First-principles data

At the r2SCAN+rVV10 level, zeta′-Ag2Ga (remark: doubtful) shows an electronic density of states near the Fermi level (within about 0.2 eV) of 0.284 states/eV per atom.
At the PBE level, Co2 Fe5 Mn1 Ni2 (P4/mmm) (at 6 GPa) shows an electronic density of states near the Fermi level (within about 0.2 eV) of 1.193 states/eV per atom, a spin polarisation of the electronic states near the Fermi level of -45.02 % and a largest single-site spin moment (m_max) of 2.718 μ_B.
According to PBE, C2 Ta1 (P6/mmm) (cell parameters taken from TaB2) has an electronic density of states near the Fermi level (within about 0.2 eV) of 0.482 states/eV per atom, an average v_F of 7.916 10⁵ m/s, an intraband plasma frequency ω_p (isotropic average) of 9.951 eV, an unscreened plasma energy in the basal plane of 10.24 eV, an unscreened plasma frequency along c of 9.350 eV and an orientationally averaged ρλ figure of merit of 4.435 10⁻¹⁶ Ω m².
According to r2SCAN, Se5 Sn4 Zn1 (I4/mmm) (at 1 GPa) has an electronic density of states near the Fermi level (within about 0.2 eV) of 0.063 states/eV per atom.
At the PBE level, NaY2ScS4 (C2/m) (+3% uniaxial strain along [010]) (remark: doubtful: the average over energy may be far from the value at the Fermi level itself, and can even change the other way) shows an electronic density of states near the Fermi level (within about 0.2 eV) of 0.361 states/eV per atom.
According to r2SCAN, L12 TiPt3 (cell parameters taken from VPt3) has an electronic density of states near the Fermi level (within about 0.2 eV) of 0.349 states/eV per atom, an average v_F of 2.885 10⁵ m/s, a G_H of 126.7 GPa, an isotropic Young's modulus in the Voigt–Reuss–Hill (VRH) scheme of 330.5 GPa, a C11 of 402.5 GPa and a C12 of 220.5 GPa.
According to BLYP, MnAl3 (Pm-3m) has an electronic density of states near the Fermi level (within about 0.2 eV) of 0.605 states/eV per atom, an average v_F of 4.140 10⁵ m/s, a spin polarisation of the electronic states near the Fermi level of -28.69 % and a largest single-site spin moment (m_max) of 2.254 μ_B.
According to r2SCAN, Fe1 La2 O6 Sc1 (P4/mmm) has an electronic density of states near the Fermi level (within about 0.2 eV) of 0.183 states/eV per atom, a spin polarisation of the electronic states near the Fermi level of 12.35 % and a largest single-site spin moment (m_max) of 3.371 μ_B.